Simulation summary

Cu4SnAs10 [#160] was studied in LAK, where its calculated minimum direct energy gap equals 0.652 eV.
Within HSEsol, ScGe2SbTe5 [P3m1] (+0.75% biaxial strain in the (0001) plane) is found to have a calculated minimum direct energy gap of 0.656 eV.